First-principles data

rhombohedral Ba4 O3 in R-3m, no. 166
functional: r2SCAN+rVV10
ratio of absorption cross-section to particle volume for a small sphere suspended in water at wavelengths of 400 to 700 nm: 11 μm²/μm³
ratio of absorption cross-section to particle volume for a small sphere suspended in water at wavelengths of 700 to 1350 nm: 31 μm²/μm³